DFT results

Q: What does PET-OMAD-S (machine-learned potential) give for intermetallic MoAg (space group Cmmm)?
A: The lowest optical-branch frequency at the BZ center (negative for an imaginary mode) is 57.68 cm-1.

Q: What does GGA-PBEsol give for intermetallic Fe6Co5Ni (space group Cmmm) (+0.5% (001) biaxial strain)?
A: The magnetization M is 2.14 μB/atom.

Task: estimate the PET-OMAD-S (machine-learned potential) result for yttrium scandium aluminum nitride (YSc3Al3N7) (space group R3m).
Answer: ΔEf -1.64 eV/atom

Q: What does DFT-LDA give for intermetallic Au3Ag3Sn2 (space group Pmm2)?
A: The cell volume per atom is 17.8 Å³/atom.